Computed values

formula; symmetry; theory; result
rubidium dihydrogen orthophosphate; No. 122; DFT-r2SCAN; "dE_g/dP 141 meV/GPa; computed derivative of the band gap with respect to ln V -4.45 eV; computed dE_g^dir/d ln V -4.77 eV; inverse volume compressibility 31.5 GPa"
C3H9Cl4SSb; C2/c; r²SCAN+rVV10; "dE_g/dP -128 meV/GPa; computed derivative of the band gap with respect to ln V 1.80 eV; computed dE_g^dir/d ln V 1.75 eV; inverse volume compressibility 14.1 GPa"
C4H5CoN9; No. 14; r²SCAN+rVV10; "dE_g/dP -39.6 meV/GPa; computed derivative of the band gap with respect to ln V 0.97 eV; computed dE_g^dir/d ln V 0.94 eV; fractional change in magnetic moment per fractional change in volume -0.05; inverse volume compressibility 24.5 GPa"
ZnAg2O4; No. 88; DFT-r2SCAN; "dE_g/dP 7.4 meV/GPa; computed derivative of the band gap with respect to ln V -0.79 eV; computed dE_g^dir/d ln V -1.72 eV; inverse volume compressibility 108 GPa"
TiBiBO5; No. 15; DFT-r2SCAN; "dE_g/dP -4.1 meV/GPa; computed derivative of the band gap with respect to ln V 0.70 eV; computed dE_g^dir/d ln V 0.63 eV; inverse volume compressibility 173 GPa"
Nb8SrO14; No. 55; DFT-r2SCAN; "dE_g/dP 6.2 meV/GPa; computed derivative of the band gap with respect to ln V -1.16 eV; computed dE_g^dir/d ln V -1.46 eV; inverse volume compressibility 186 GPa"
TaYCa2N4; No. 10; DFT-r2SCAN; "dE_g/dP -9.3 meV/GPa; computed derivative of the band gap with respect to ln V 1.56 eV; computed dE_g^dir/d ln V 1.56 eV; inverse volume compressibility 168 GPa"
PdRb2Se16; No. 117; r²SCAN+rVV10; "dE_g/dP 32.7 meV/GPa; computed derivative of the band gap with respect to ln V -0.67 eV; computed dE_g^dir/d ln V -0.24 eV; inverse volume compressibility 20.4 GPa"
ZnLiKP2O7; No. 26; DFT-r2SCAN; "dE_g/dP 56.3 meV/GPa; computed derivative of the band gap with respect to ln V -2.46 eV; computed dE_g^dir/d ln V -3.03 eV; inverse volume compressibility 43.6 GPa"
SnTl4S4; No. 14; r²SCAN+rVV10; "dE_g/dP -102 meV/GPa; computed derivative of the band gap with respect to ln V 2.58 eV; computed dE_g^dir/d ln V 2.75 eV; inverse volume compressibility 25.2 GPa"
Li3InB2O6; No. 14; DFT-r2SCAN; "dE_g/dP 54.0 meV/GPa; computed derivative of the band gap with respect to ln V -4.53 eV; computed dE_g^dir/d ln V -4.53 eV; inverse volume compressibility 84.0 GPa"
Rb2PtF6; P-3m1; DFT-r2SCAN; "dE_g/dP 3.0 meV/GPa; computed derivative of the band gap with respect to ln V -0.09 eV; computed dE_g^dir/d ln V -0.10 eV; inverse volume compressibility 29.1 GPa"